Compound; Case; Theory; Net spin on the atom (in its Voronoi cell) [electrons]
3C-silicon carbide; Mn incorporated on the Si sublattice, 3C polytype, charge -2, spin 5/2, about Td symmetry, nucleus: C with 4 Si at 1.88 to 1.90 Å, 3.61 Å from the atom with the most spin, mean of 12 alike; r2SCAN on HSE06 geometries; 0.005